Calculated properties

| Compound | Case | Method | Remark | Result |
|---|---|---|---|---|
| the gas-phase reaction Ti(NHEt)(NMe2)3 → TiH(NMe2)3 + HN=CHMe | - | CCSD(T)//PBE0-D3(BJ) | not checked against measurements | reaction enthalpy at 298 K 181.5 kJ/mol |
| gas-phase reaction SiI3OC(CH3)(CHC(CH3)(O)) → SiI2OC(CH3)(CHC(CH3)(O)) + I | - | r2SCAN-D4//PBE0-D3(BJ) | - | reaction enthalpy at 298 K 127.7 kJ/mol |
| gas-phase reaction CH3CHNCH3 → CH3CHN + CH3 | - | PBE0-D3(BJ) | - | reaction enthalpy at 298 K 306.3 kJ/mol; reaction entropy at 298 K and 1 bar 167 J/(mol K) |
| the gas-phase reaction TaF4(NEt2) → TaHF4 + EtN=CHMe | - | PBE0-D3(BJ) | not checked against measurements | reaction enthalpy at 298 K 204.3 kJ/mol; reaction entropy at 298 K and 1 bar 184 J/(mol K) |
| gas-phase reaction Hf(iPr)(NMe2)3 → HfH(NMe2)3 + propene | - | CCSD(T)//PBE0-D3(BJ) | not checked against measurements | reaction enthalpy at 298 K 96.4 kJ/mol |
| the gas-phase insertion RhCl(CO)2 + SiF2 → Rh(SiClF2)(CO)2 | - | CCSD(T)//ωB97X-D3(BJ) | the same calculation in ωB97M-V missed its lab check on transition metals' reaction enthalpies | reaction enthalpy at 298 K -227.8 kJ/mol |
| the gas-phase abstraction NbH3Cp2 + H → NbH2Cp2 + H2 | - | PBE0-D3(BJ)//ωB97X-D3(BJ) | the same calculation in ωB97M-V missed its lab check on transition metals' reaction enthalpies | reaction enthalpy at 298 K -168.4 kJ/mol |
| gas-phase oxidative addition Ir(C2H4)(acac) + HCl → IrH(C2H4)(acac)Cl | acac: acetylacetonate | ωB97M-V//ωB97X-D3(BJ) | this method missed its lab check on transition metals' reaction enthalpies | reaction enthalpy at 298 K -196.3 kJ/mol; Gibbs energy of reaction at 100 °C and 1 bar -141.1 kJ/mol; Gibbs energy of reaction at 200 °C and 1 bar -126.2 kJ/mol; Gibbs energy of reaction at 300 °C and 1 bar -111.3 kJ/mol; Gibbs energy of reaction at 400 °C and 1 bar -96.6 kJ/mol |
| gas-phase reaction MoOF4 + Si(CH3)(OSiH3)3 → MoO(CH3)F3 + SiF(OSiH3)3 | second reactant: a molecular model of a methyl; surface modeled: a low-k organosilicate | ωB97M-V//ωB97X-D3(BJ) | not checked against measurements | reaction enthalpy at 298 K -29.5 kJ/mol; Gibbs energy of reaction at 100 °C and 1 bar -36.4 kJ/mol; Gibbs energy of reaction at 200 °C and 1 bar -38.2 kJ/mol; Gibbs energy of reaction at 300 °C and 1 bar -39.9 kJ/mol; Gibbs energy of reaction at 400 °C and 1 bar -41.6 kJ/mol |
| gas-phase reaction cyclo[CH(CH(CH3)2)CH2CH2CH(CH3)CH2CH2] → cyclo[CH(CH3)CH2CH2CHCH2CH2] + CH3CHCH3 | - | RPBE//PBE0-D3(BJ) | not checked against measurements | reaction enthalpy at 298 K 262.0 kJ/mol |
| gas-phase reaction Mo(CO)5 + Si(OH)2(OSiH3)2 → MoH(OSi(OH)(OSiH3)2)(CO)5 | second reactant: a molecular model of a geminal silanol; surface modeled: silica | PW6B95-D3(BJ)//ωB97X-D3(BJ) | not checked against measurements | reaction enthalpy at 298 K -13.0 kJ/mol |
| gas-phase reaction Si(CH3)2(N(CH3)2)2 + SiH(NH2)3 → SiH(CH3)2(N(CH3)2) + Si(NH2)3(N(CH3)2) | second reactant: a molecular model of a hydride on nitride; surface modeled: silicon nitride | PBE0-D3(BJ)//ωB97X-D3(BJ) | not checked against measurements | reaction enthalpy at 298 K -1.2 kJ/mol |
| gas-phase reaction BH2(OH) → BH + H2O | - | ωB97M(2)//PBE0-D3(BJ) | not checked against measurements | reaction enthalpy at 298 K 492.6 kJ/mol |
| abstraction WOCl4(g) + SiH3(g) → WOCl3(g) + SiH3Cl(g) | - | PBE0-D3(BJ)//ωB97X-D3(BJ) | the same calculation in ωB97M-V missed its lab check on transition metals' reaction enthalpies; strong spin-orbit coupling is left out | reaction enthalpy at 298 K -160.7 kJ/mol |
| gas-phase addition MoO2(acac)2 + HCl → MoO(acac)2(OH)Cl | acac: acetylacetonate | r2SCAN-D4//ωB97X-D3(BJ) | not checked against measurements | reaction enthalpy at 298 K -4.3 kJ/mol |
| gas-phase reaction MoOCl4 + H2O → MoOCl3(OH) + HCl | - | PBE0-D3(BJ) | not checked against measurements | reaction enthalpy at 298 K 11.1 kJ/mol; reaction entropy at 298 K and 1 bar 9 J/(mol K) |
| oxidative addition reaction W(CO)5 + HCl → WHCl(CO)5 in the gas phase | - | ωB97M-V//ωB97X-D3(BJ) | this method missed its lab check on transition metals' reaction enthalpies | reaction enthalpy at 298 K -122.9 kJ/mol; Gibbs energy of reaction at 100 °C and 1 bar -73.0 kJ/mol; Gibbs energy of reaction at 200 °C and 1 bar -59.5 kJ/mol; Gibbs energy of reaction at 300 °C and 1 bar -46.0 kJ/mol; Gibbs energy of reaction at 400 °C and 1 bar -32.6 kJ/mol |
| gas-phase reaction MoO2Br2 + Si(OH)(CH3)(OSiH3)2 → MoO2(OSi(CH3)(OSiH3)2)Br + HBr | second reactant: a molecular model of a silanol beside a methyl; surface modeled: a low-k organosilicate | PW6B95-D3(BJ)//ωB97X-D3(BJ) | not checked against measurements | reaction enthalpy at 298 K -6.7 kJ/mol |
| gas-phase reaction Al(CH3CH(CH2)CH3)3 → Al(CH3CH(CH2)CH3)2(CH3CHCH2) + CH3 | - | r2SCAN-D4//PBE0-D3(BJ) | not checked against measurements | reaction enthalpy at 298 K 282.4 kJ/mol |
| the gas-phase reaction CH3C(CH3)NH → CH3CNH + CH3 | - | r2SCAN+rVV10//PBE0-D3(BJ) | - | reaction enthalpy at 298 K 340.9 kJ/mol |
| gas-phase reaction CH3CH2CH3 → C2H5 + CH3 | - | RPBE//PBE0-D3(BJ) | - | reaction enthalpy at 298 K 332.7 kJ/mol |
| the gas-phase reaction AlH2(iPr-amd) → AlH2(CH3) + CH3CH(CH3)NC(CH3)NCHCH3 | iPr-amd: N,N'-diisopropylacetamidinate | r2SCAN+rVV10//PBE0-D3(BJ) | the same calculation in ωB97M-V missed its lab check | reaction enthalpy at 298 K 280.7 kJ/mol |
| gas-phase reaction Ru(chd)(CO)2 + SiH3NHSiH3 → RuH(N(SiH3)2)(chd)(CO)2 | second reactant: a molecular model of an imide bridge; surface modeled: silicon nitride; chd: 1,3-cyclohexadiene | ωB97M-V//ωB97X-D3(BJ) | not checked against measurements; the new group bends back onto the metal, which a surface may not allow; a species has a lower, rearranged form | reaction enthalpy at 298 K -22.2 kJ/mol; Gibbs energy of reaction at 100 °C and 1 bar 51.4 kJ/mol; Gibbs energy of reaction at 200 °C and 1 bar 71.1 kJ/mol; Gibbs energy of reaction at 300 °C and 1 bar 90.5 kJ/mol; Gibbs energy of reaction at 400 °C and 1 bar 109.7 kJ/mol |
| gas-phase silylation reaction SnCl2 + SiH4 → Sn(SiH3)Cl + HCl | - | ωB97M-V//ωB97X-D3(BJ) | not checked against measurements | reaction enthalpy at 298 K 135.1 kJ/mol; Gibbs energy of reaction at 100 °C and 1 bar 129.6 kJ/mol; Gibbs energy of reaction at 200 °C and 1 bar 128.1 kJ/mol; Gibbs energy of reaction at 300 °C and 1 bar 126.5 kJ/mol; Gibbs energy of reaction at 400 °C and 1 bar 124.9 kJ/mol |